Simulation summary

LDA predicts that Si on the As site (Si_As) in Cu3AsSe4 (P-43m, no. 215) (site fraction 1/8) (remark: doubtful: it includes the strain energy of another functional's geometry) has an energy of substitution of -1.15 eV.
r2SCAN+rVV10 predicts that Hf substituting for V (site 3 of 3) in Ba2V3O9 (P21) (1 in 6) has a calculated widest band gap in the vicinity of the Fermi level of 1.464 eV and a calculated energy gap between occupied and unoccupied states of 1.324 eV.
PBEsol+DMFT predicts that AlVO3 (C2/m, no. 12) has a largest long-lived d-shell local moment in the paramagnetic state of 1.933 μB and a largest instantaneous d-shell magnetic moment of 2.144 μB.
LDA predicts that the (100) facet of IrGe (Pnma, no. 62) (t_film = 8.3 Å) has a vacuum work function of 5.07 eV.
HSE06 gives the (11-20) facet of Sc2ZrO (P6_3/mmc, no. 194) (t_film = 6.3 Å) a calculated bandgap energy of 0.00 eV.
BEEF-vdW gives Ni2Zn2Ge (P-3m1, no. 164) (remark: doubtful: it includes the strain energy of another functional's geometry) an enthalpy of formation of -0.19 eV atom⁻¹.
PBEsol gives the (100) surface of Fe2Co5Ge (Pbam) (4.9 Å film) a ⟨dNN⟩ of 2.328 Å, a vertical distance between the film's topmost and bottommost nuclei of 4.016 Å and a shortest interatomic distance of 2.301 Å.
r²SCAN predicts that Hf on the Ca site (Hf_Ca) (16-fold site) in Ca2Pt5P2 (P4/mmm, no. 123) (site fraction 1/8) has a lattice parameter along the a axis of 4.152 Å, a lattice parameter c of 8.638 Å, an average nearest-neighbor distance at the 16-coordinate dopant site of 3.070 Å and a ΔV/V (per-atom volumes) of -0.246 %.
PBEsol gives As on the Si site (As_Si) in ordered Sn0.125Ge0.625Si0.25 (Amm2, no. 38) (site fraction 1/8) (remark: doubtful) an energy of substitution of 0.22 eV.
MACE-MPA-0 (machine-learned potential) gives Mn on the Ni site (Mn_Ni) in MoNiAl10 (R-3, no. 148) (site fraction 1/4) an energy of substitution of -0.28 eV.
r²SCAN gives the (100) surface of SrIrBN (P4/nmm) (5.6 Å film) a calculated bandgap energy of 0.00 eV.
LDA gives Pb8Sn4S9BrSe2 (Cm, no. 8) (distant pair) (remark: doubtful: a label or description may not fit the structure that was computed) an E_int of the pair (< 0 for attraction) of 0.235 eV.
HSE06 predicts that the (100) facet of ScCo4Sn2Ge4 (I-42m, no. 121) (t_film = 9.7 Å) has a vacuum work function of 4.58 eV.
mBEEF gives Sr substituting for In in In2Ge2O7 (Fd-3m) (1 in 8) a total magnetization of the cell of 0.999 μB and a maximum local spin moment of 0.070 μB.
PBEsol predicts that FePd6Zn5 (C2/m, no. 12) has an average volume per atom of 13.7 Å³/atom.
PBEsol gives the (11-20) facet of Ti2CSb (R-3m, no. 166) (t_film = 9.6 Å) a DOS within ~0.2 eV of EF of 0.735 states/eV per atom.
SevenNet-l3i5 (machine-learned potential) predicts that a neutral N interstitial defect (N_i) in CaAuCu4 (F-43m, no. 216) (24-atom supercell, elemental reference states) has a defect formation enthalpy ΔHf of 1.34 eV.
HSE06 predicts that the (11-20) facet of Sr2PtNiO6 (R-3, no. 148) (t_film = 5.6 Å) has an EA of 4.82 eV.
HSE06 gives the (11-20) facet of LaZnPS (R-3m, no. 166) (t_film = 4.3 Å) a surface energy σ of 0.48 J/m2.
PBEsol predicts that a neutral vacant Rh site (Va_Rh) in La4Rh3 (I-43d, no. 220) (supercell of 28 atoms) (remark: doubtful: the average over energy may be far from the value at the Fermi level itself, and can even change the other way) has a DOS within ~0.4 eV of EF of 0.635 states/eV per atom.
r²SCAN predicts that Ti on the Zr site (Ti_Zr) in Hf6Zr2Mn (P-62m, no. 189) (site fraction 1/6) has a lattice parameter along the a axis of 8.211 Å, a lattice parameter c of 3.240 Å, an average nearest-neighbor distance at the 11-coordinate dopant site of 3.066 Å and a ΔV/V (per-atom volumes) of -1.196 %.
r²SCAN gives In on the Ni site (In_Ni) in FePt2Ni (P4/mmm, no. 123) (site fraction 1/8) (remark: doubtful) a total magnetization of the cell of 39.68 μB.
PBEsol gives Ni7Li3Cu2 (Pmm2) an average volume per atom of 10.8 Å³/atom.
HSE06 gives the (11-20) surface of NbRuGe (P-6m2) (8.5 Å film) a calculated bandgap energy of 0.00 eV.
HSE03+SOC gives In7As2Sb5 (P1) a calculated energy gap between occupied and unoccupied states of 0.051 eV.
LDA predicts that Y2CoNiB2N2 (P-4m2, no. 115) has a DOS within ~0.4 eV of EF of 0.323 states/eV per atom.
LDA predicts that Ti3Ga (Pm-3n, no. 223) has a DOS within ~0.4 eV of EF of 1.345 states/eV per atom.
r²SCAN predicts that the (100) facet of Rb2CuAuCl2Br4 (I4/mmm, no. 139) (t_film = 3.7 Å) has a ⟨dNN⟩ of 2.558 Å, a vertical distance between the film's topmost and bottommost nuclei of 3.479 Å and a shortest interatomic distance of 2.081 Å.
r²SCAN gives Ga on the Ge site (Ga_Ge) (next to 1 Ge and 3 Si) in SnGeSi4 (P3m1, no. 156) (site fraction 1/6) an energy of substitution of -0.11 eV.
SOGGA gives the (010) facet of MgPtPd4 (Cmmm, no. 65) (t_film = 11.6 Å) a vacuum work function of 5.01 eV.
r²SCAN gives a (110) film of Ba3Zn2Ge4 (about 8 Å thick (on the ordered crystal's own axes)) a vacuum work function of 2.87 eV.
HSE12 predicts that a neutral Rh interstitial in Ca2RhPd3Ge4 (P-4m2) (40-atom cell) has a DOS within ~0.4 eV of EF of 0.321 states/eV per atom.